Simulation summary

C16H12CuN8 in C2/c was studied in r²SCAN+rVV10, where its onset of opposite-spin states below the top of the valence band equals 0.13 eV and its energy of the other spin channel's band edge above the conduction band minimum equals 1.69 eV.